Calculated properties

epsilon-indium(III) sulfide (0001), 8.8 Å thin film by DFT-PBEsol => ionization potential 6.84 eV
HfS2, sheet by DFT (LDA) => ionization potential 6.46 eV
insoluble anhydrite (calcium sulphate), (100) slab, 7.0 Å thin film by DFT-r2SCAN => ionization potential 7.81 eV
GeSi₃ (100) [P2/m], film thickness: 19.2 Å, termination: H by optB88-vdW => ionization potential 4.88 eV
InGaAlBSb4 [Cm], (010) surface, 10.7 Å film by DFT-r2SCAN => ionization potential 4.87 eV
SnGe₃S₂Se₆, 2D sheet by DFT-PBEsol (remark: doubtful) => ionization potential 5.67 eV
InSbTe₃ [R3m], 2D sheet, 1-layer slab by PBE+D3(BJ) (remark: doubtful) => ionization potential 4.78 eV
lithium aluminium hydride (110) [P4̄3m], 11.3 Å thin film by DFT (LDA) => ionization potential 7.11 eV
TiSnSe₄ (110) [Imma], 7.8 Å thin film by DFT-PBE => ionization potential 5.70 eV
InGaBAs₃ (112̄0) [P3m1], 5.8 Å thin film by DFT-PBEsol => ionization potential 4.67 eV
wolframite-type ScTaO4 [P2/c], (010) surface, 11.4 Å film by r2SCAN+rVV10 => ionization potential 7.35 eV
Li₂PbGeS₄ (100) [I4̄2m], 6.5 Å thin film by HSE06@PBE => ionization potential 6.89 eV
low cristobalite (silicon dioxide), (100) slab, 12.7 Å thin film by BLYP => ionization potential 6.79 eV [measured: SiO2 (amorphous): ionisation energy = 9.4 eV]
GaAl2P3 [P3m1], (11-20) surface, 9.7 Å film by DFT-PBEsol => ionization potential 5.58 eV
Al₃PAs₂ (100) [I4̄m2], 5.9 Å thin film by DFT-PBEsol => ionization potential 5.53 eV
HgSe, (110) film, about 9 Å thick, with Te for the outermost Se by DFT-PBEsol => ionization potential 4.79 eV
CdZnSe₂ (112̄0) [R3m], 8.4 Å thin film by DFT-PBE => ionization potential 5.74 eV
3R-MoSSe [R3m], 2D sheet, N = 2 layers by HSEsol (remark: doubtful) => ionization potential 6.21 eV
zirconium titanate (100) [C2/m], 12.2 Å thin film by DFT-PBEsol => ionization potential 7.19 eV
Ga₂AlAs₃ (010) [Imm2], 12.2 Å thin film by HSE06@PBE => ionization potential 5.45 eV
Zn₂STe (112̄0) [R3m], 4.0 Å thin film by DFT-PBEsol => ionization potential 5.73 eV
W2MoS4Se2, sheet by DFT-PBE (remark: doubtful) => ionization potential 5.93 eV
cubic cadmium sulphide (110) [F4̄3m], 12.4 Å thin film by DFT-HSE06 => ionization potential 6.61 eV [measured: CdS (phase not stated): ionisation energy = 6.7 eV (single crystal, (110) face, 1x1 surface)]
KCaCO₃F (112̄0) [P6̄m2], 12.9 Å thin film by DFT-r2SCAN => ionization potential 6.05 eV
half-Heusler ScAuSn (110) [F4̄3m], 4.5 Å thin film by DFT-PBEsol => ionization potential 4.15 eV
Zn₅S₃SeTe (100) [Imm2], 5.9 Å thin film by LAK => ionization potential 5.25 eV
Ga₃Al₂P₅ (112̄0) [R3m], 7.7 Å thin film by DFT-PBEsol => ionization potential 5.52 eV
GeSe, sheet by DFT-r2SCAN => ionization potential 4.67 eV
PbSnO₂ [P4mm], 2D sheet, N = 3 layers by DFT-PBEsol (remark: doubtful) => ionization potential 5.45 eV
GaS [P-6m2], sheet, 2 layers by DFT (LDA) => ionization potential 5.96 eV [measured: GaS (P63/mmc): ionisation energy = 6.5 eV]
RbTlTe [Pnma], (010) surface, 10.2 Å film by BLYP+D3(BJ) => ionization potential 3.21 eV
Zn₂SSe (112̄0) [P3m1], 3.9 Å thin film by RPBE => ionization potential 6.08 eV